Simulation summary

Formula	Case	Theory	Average length of the bonds undergoing the stretching vibration [Å]
α-cristobalite SiO2(101) with 4.9 single silanols per nm²	band of the O-H stretch of OH bonded to Hf (the highest in wavenumber of 3 such; one mode per cell) at the reacting site before the step Hf-O-H* + SiMe3(NMe2) → Hf-O-SiMe3* + HNMe2 (earlier: HfCl4 binds at O-H and loses Cl as HCl, then H2O replaces the grafted group's Cl with OH, releasing HCl (three times)), 1.6 nm² cell	rev-vdW-DF2	0.964